First-principles data

C2H4BrN3 in P21/c
functional: r2SCAN+rVV10
me* (19° from [100]): 5.1 m0
electron effective mass along the b axis: 5.6 m0
effective electron mass at 19° to the ab-plane normal: 30 m0

AlYTe₃ in Ama2, no. 40
functional: r2SCAN+rVV10
a-axis electron effective mass: 0.20 m0
electron effective mass along c: 0.96 m0
electron effective mass along the b axis: 28 m0